Compound; System; Theory; Remark; Result
bilayer ZnBr2 on ZrSe2 (CdI2-type, parallel, AbC AbC); stacking listed bottom to top, anions in uppercase, layers strained to a common in-plane lattice constant; optB86b-vdW; not checked against measurements; "valence band maximum with respect to the top-surface vacuum level -5.567 eV; CBM energy referenced to the top-surface vacuum level -5.207 eV"
bilayer of α-In2Se3-type Ga2Te3 (fourfold side up) on α-In2Se3-type Ga2Te3 (fourfold side down) in AbBcA CaBbC stacking; site order: bottom to top, uppercase = anion; LDA; "not checked against measurements; rough, as the gap is nearly or fully closed; a layer's own planes slip at some shifts, so it may keep its form only by symmetry"; "valence band maximum with respect to the top-surface vacuum level -4.385 eV; CBM energy referenced to the top-surface vacuum level -4.647 eV"
CuInP2S6-type monolayer of CuInP2Se6; at -4% biaxial strain, relaxed from a polar start, dipole pointing down; PBEsol with spin-orbit coupling; "not checked against measurements; it has no polar well"; "Ev(Γ) vs. top-surface vacuum level -4.708 eV; Γ-point CB edge position vs. top vacuum level -4.010 eV"
a parallel bilayer of CdI2 in AbC BcA stacking; sites lettered from the bottom, anions in capitals; r²SCAN+rVV10; not checked against measurements; "valence band maximum at 0.18 of the way from Γ to M relative to the upper vacuum level -6.590 eV; VBM weight on layer 1 from the bottom 50 %; VBM weight on layer 2 from the bottom 50 %; CBM at M vs. vacuum (top surface) -3.922 eV; share of the CBM partial charge density in layer 1 from the bottom 50 %; share of the CBM partial charge density in layer 2 from the bottom 50 %"
a parallel bilayer of GaSe in AbbA BccB stacking; at -2% biaxial strain, sites lettered from the bottom, anions in capitals; HSE06 on r²SCAN+rVV10 geometries; not checked against measurements; "energy of the top of the valence band measured from the vacuum level on the upper side, at 0.17 of the distance from Γ to K -6.110 eV; VBM weight on layer 1 from the bottom 49 %; VBM weight on layer 2 from the bottom 51 %; CBM at M vs. vacuum (top surface) -3.382 eV; share of the CBM partial charge density in layer 1 from the bottom 54 %; share of the CBM partial charge density in layer 2 from the bottom 46 %"
HfSSe (Se-Hf-S upward) on ZrS2, AbC BaC stacked heterobilayer; stacking listed bottom to top, anions in uppercase, layers strained to a common in-plane lattice constant; LDA; not checked against measurements; "valence band maximum with respect to the top-surface vacuum level -5.794 eV; CBM energy referenced to the top-surface vacuum level -5.581 eV"
single SnS2 sheet on a polar monolayer Al2Se3 substrate of the α-In2Se3 structure type; 1×1/1×1 stacking, polar layer strained to match, polarization pointing toward SnS2 on its tetrahedral side; HSE06 on r²SCAN+rVV10 geometries; "not checked against measurements; rough, as the gap is nearly or fully closed"; "valence band maximum at 0.17 of the way from Γ to M relative to the upper vacuum level -4.925 eV; VBM weight on layer 1 from the bottom 100 %; VBM weight on layer 2 from the bottom 0.00 %; CBM at M vs. vacuum (top surface) -4.938 eV; share of the CBM partial charge density in layer 1 from the bottom 2 %; share of the CBM partial charge density in layer 2 from the bottom 98 %"
monolayer H-MoTe2 on a polar CuGaP2Se6 monolayer; √3×√3 on 1×1 cells, rotated by 30°, the polar layer strained to fit, the polar layer's dipole towards H-MoTe2, which lies on its side with the Cu; optB86b-vdW; "not checked against measurements; the polarity is only the starting one, as the polar layer doesn't keep both"; "valence band maximum with respect to the top-surface vacuum level -4.997 eV; CBM energy referenced to the top-surface vacuum level -4.343 eV"
a bilayer of GaSe-type In2SSe (Se-In-In-S from the bottom) on GaSe-type In2SSe (S-In-In-Se from the bottom) in AbbA CbbC stacking; sites lettered from the bottom, anions in capitals; rev-vdW-DF2; not checked against measurements; "valence band maximum with respect to the top-surface vacuum level -6.144 eV; CBM energy referenced to the top-surface vacuum level -5.106 eV"
HfSSe (Se-Hf-S upward) on HfSe2, AbC AcB stacked heterobilayer; stacking listed bottom to top, anions in uppercase, layers strained to a common in-plane lattice constant; rev-vdW-DF2 with spin-orbit coupling; "not checked against measurements; rough, as the gap is nearly or fully closed"; "Ev(Γ) vs. top-surface vacuum level -5.294 eV; VBM weight on layer 1 from the bottom 99 %; VBM weight on layer 2 from the bottom 1 %; CBM at M vs. vacuum (top surface) -5.161 eV; share of the CBM partial charge density in layer 1 from the bottom 1 %; share of the CBM partial charge density in layer 2 from the bottom 99 %"
a parallel bilayer of MoSi2N4 in AbBcBbA BcCaCcB stacking; at -4% biaxial strain, sites lettered from the bottom, anions in capitals; rev-vdW-DF2 with spin-orbit coupling; not checked against measurements; "vacuum-aligned VBM at K (upper-side vacuum) -5.942 eV; VBM weight on layer 1 from the bottom 100 %; VBM weight on layer 2 from the bottom 0.00 %; CB edge position (K point) vs. top vacuum level -3.395 eV; share of the CBM partial charge density in layer 1 from the bottom 0.00 %; share of the CBM partial charge density in layer 2 from the bottom 100 %"
bilayer of GaSe-type GaInSe2 (Se-Ga-In-Se from the bottom) on GaSe-type GaInSe2 (Se-In-Ga-Se from the bottom) in AbbA BccB stacking; site order: bottom to top, uppercase = anion; HSE06 on r²SCAN+rVV10 geometries; not checked against measurements; "energy of the top of the valence band measured from the vacuum level on the upper side, at 0.14 of the distance from Γ to K -6.216 eV; VBM weight on layer 1 from the bottom 50 %; VBM weight on layer 2 from the bottom 50 %; Γ-point CB edge position vs. top vacuum level -4.319 eV; share of the CBM partial charge density in layer 1 from the bottom 49 %; share of the CBM partial charge density in layer 2 from the bottom 51 %"
α-In2Se3-structured In2Te3 single layer; relaxed from a polar seed structure with metal-anion tetrahedra below and octahedra above; r²SCAN; not checked against measurements; "valence band maximum with respect to the top-surface vacuum level -5.813 eV; CBM energy referenced to the top-surface vacuum level -4.810 eV"
bilayer of boron phosphide on WSSe (S-W-Se from the bottom) in AbA Bc stacking; stacking listed bottom to top, anions in uppercase, layers strained to a common in-plane lattice constant; rev-vdW-DF2 with spin-orbit coupling; not checked against measurements; "vacuum-aligned VBM at K (upper-side vacuum) -5.077 eV; VBM weight on layer 1 from the bottom 92 %; VBM weight on layer 2 from the bottom 8 %; CB edge position (K point) vs. top vacuum level -4.453 eV; share of the CBM partial charge density in layer 1 from the bottom 11 %; share of the CBM partial charge density in layer 2 from the bottom 89 %"
SnS-type monolayer of SiGeSe2 (Si and Se above, Ge and Se below); structure relaxed starting from a polar configuration; LDA; "not checked against measurements; another form is lower than the polar one"; "valence band maximum with respect to the top-surface vacuum level -4.381 eV; CBM energy referenced to the top-surface vacuum level -3.817 eV"
MgBr2 on ZrSe2 (antiparallel heterobilayer, AbC AcB stacking); stacking listed bottom to top, anions in uppercase, layers strained to a common in-plane lattice constant; optB86b-vdW; not checked against measurements; "valence band maximum with respect to the top-surface vacuum level -5.622 eV; CBM energy referenced to the top-surface vacuum level -5.142 eV"